Simulation summary

Formula; Symmetry; Case; Theory; Remark; Result; experimental value
Zr₃Si₃N₈; R3, No. 146; -1% [0001] uniaxial strain; DFT (PBE); -; mean ε_trans 0.306 %; -
ordered Hf₀.₅Zr₀.₅O₂; P2₁2₁2, No. 18; -; SCAN; doubtful: it includes the strain energy of another functional's geometry; E_f -3.85 eV atom⁻¹; -
ordered Ge₀.₅Si₀.₅C; P-4m2, No. 115; biaxial ε∥ = -1.5%, (001) plane; GFN1-xTB (tight binding); -; calculated minimum vertical band gap 3.245 eV; -
In2AlP2Sb; Imm2; -2% biaxial strain in the (001) plane; WC; -; volume 26.4 Å³/atom; -
NaMnP2O7; P-1; -; PBE+U; -; total magnetic moment per atom 0.36 μ_B/atom; -
GeSc2Se4; I-4m2; -; DFT (PBE); -; E_f -1.20 eV atom⁻¹; -
Ag₆SiMoO₈; R3, No. 146; -; PET-OMat-S (machine-learned potential); -; volume 15.9 Å³/atom; -
ordered W₀.₂₅Mo₀.₇₅Ru; P-6m2, No. 187; -; DFT (PBE); -; electronic density of states near the Fermi level (within about 0.2 eV) 0.903 states/eV per atom; -
ordered Ga₁.₅Al₀.₅NAs; Cmm2, No. 35; biaxial ε∥ = +2%, (001) plane; DFT (PBEsol); -; volume 16.5 Å³/atom; -
Li₄Mn₂O₅; Fddd, No. 70; -; PBE+U; -; largest on-site spin moment 3.690 μ_B; -
VSn₄S₉Se; P3m1, No. 156; -; DFT (PBE); -; "electronic density of states near the Fermi level (within about 0.4 eV) 0.189 states/eV per atom; electron spin polarization in an energy window around EF 76.93 %; largest on-site spin moment 1.565 μ_B"; -
TaWS₂Se₂; P3m1, No. 156; -; r2SCAN+rVV10; doubtful: it includes the strain energy of another functional's geometry; E_f -0.91 eV atom⁻¹; -
Fe₇Pd; Im-3m, No. 229; -; DFT (PBE); -; total magnetic moment per atom 2.14 μ_B/atom; -
ordered Hf₀.₅Zr₀.₅SiO₄; Immm, No. 71; -; SevenNet-0 (machine-learned potential); -; volume 10.4 Å³/atom; -
AlB₃N₄; Imm2, No. 44; under 4.5 GPa; r2SCAN+D3(BJ); doubtful; electron band mass 0.82 mₑ; -
ordered Mo₀.₅W₀.₅S₂; -; two-dimensional crystal, uniaxially strained in-plane by +1.5%, normal to a shortest lattice vector; LAK; -; electron band mass 0.39 mₑ; -
antiperovskite Mn₃ZnC; -; -; MACE-MPA-0 (machine-learned potential); -; E_f -0.07 eV atom⁻¹; -
NaAu₃S₂; C2/m, No. 12; under 6 GPa; PW91; -; calculated energy band gap 0.00 eV; -
zinc-blende GaSb; F-43m; -3% uniaxial strain along [111]; DFT (LDA); -; "cell parameter a 6.014 Å; mass density 5.854 g/cm³; mean nearest-neighbour distance 2.582 Å; minimum first-shell distance around Sb 2.582 Å; longest Sb bond length in the first coordination shell 2.612 Å; mean ε_trans 0.719 %"; "unstrained GaSb (F-43m): a = 6.095 Å (298 K); unstrained GaSb (cubic, F-43m): density 5.61 g/cm³"
ordered TiSi₀.₅Ge₀.₅; Pmmm, No. 47; -; DFT (PBE); -; electronic density of states near the Fermi level (within about 0.2 eV) 0.582 states/eV per atom; -
ZrMnCu₂; P4mm, No. 99; -; PET-OMat-S (machine-learned potential); without LO-TO splitting; highest phonon wavenumber at q = 0 (without LO–TO splitting) 234 cm^-1; -
Li₄RuIrO₆; C2, No. 5; biaxial ε∥ = +2.4%, (010) plane; DFT (PBE); -; total magnetic moment per atom 0.25 μ_B/atom; -
ordered CuIn₀.₅Ga₀.₅O₂; P-3m1, No. 164; -; GW (G0W0@PBEsol); -; calculated energy band gap 1.41 eV; -
CdS; P6₃mc, No. 186; keeping the CdSe lattice; DFT (PBE); -; "elastic stiffness constant C33 57.51 GPa; elastic stiffness constant C44 16.44 GPa; νH 0.227; polycrystalline longitudinal elastic wave velocity vl 3.585 km s⁻¹; transverse elastic wave velocity in the polycrystal 2.129 km s⁻¹; Debye temperature (elastic) 227.0 K"; "unstrained CdS (P63mc): transverse speed of sound 1.8 km/s (300 K); unstrained CdS (hexagonal, P63mc): Poisson's ratio 0.38 (polycrystal, 293 K), Debye temperature 215 K; unstrained CdS (hexagonal, class 6mm, P63mc): C33 93.8 GPa; unstrained CdS (hexagonal, point group 6mm, P63mc): longitudinal speed of sound 4500 m/s (single crystal, extensional mode); unstrained CdS (wurtzite, P63mc): C44 14.3 GPa (single crystal, isothermal, static bending and torsion)"
Mn₃Co₃GaSn; P4mm, No. 99; -; DFT (PBEsol); -; E_f 0.03 eV atom⁻¹; -
geikielite (MgTiO₃); -; -2% [11-20] uniaxial strain; DFT (PBEsol); doubtful; mh* (harmonic average over directions) 1.721 mₑ; -
Sc₂In₂AlGaN₆; Pm, No. 6; biaxial ε∥ = +1%, (010) plane; DFT (PBE); -; "longest Sc bond length in the first coordination shell 2.388 Å; (010) out-of-plane strain -0.502 %"; -
TiVO₃; R3c, No. 161; biaxial ε∥ = -0.8%, (11-20) plane; PET-OMat-S+D3(BJ) (machine-learned potential); -; "strain energy per atom 1.057 meV atom⁻¹; direction-averaged in-plane stress σip (positive for tension) -2.030 GPa"; -
YSc₄N₅; I4/m, No. 87; biaxial ε∥ = -2%, (110) plane; PET-MAD-S 1.6 (machine-learned potential); -; lowest ω_opt(Γ) (< 0 if imaginary) 200.7 cm^-1; -
PtGe2; Pnnm; -; DFT (PBE); without LO-TO splitting; highest phonon wavenumber at q = 0 (without LO–TO splitting) 238 cm^-1; -
LaAlO₃; Imma, No. 74; -; DFT (PBE); -; E_f -3.32 eV atom⁻¹; La2Al2O6 (R-3c): formation enthalpy -3588 kJ/mol (298 K)
Pb₂TiSnO₆; I4/m, No. 87; biaxial ε∥ = +1%, (110) plane; DFT (LDA); -; "mh* (harmonic average over directions) 0.560 mₑ; strain energy per atom 2.372 meV atom⁻¹; direction-averaged in-plane stress σip (positive for tension) 3.335 GPa"; -